Simulation summary

Calculations on rhombohedral HfGeSi4N8 in #160 with PET-MAD-S 1.6 (machine-learned potential) yield a minimum optical phonon frequency ω_min at the Γ point (imaginary modes negative) of 128.4 cm^-1.